At the MACE-MPA-0+D3(BJ) (machine-learned potential) level, cubic pyrochlore lead pyrotantalate shows an atomic volume of 14.1 Å³/atom.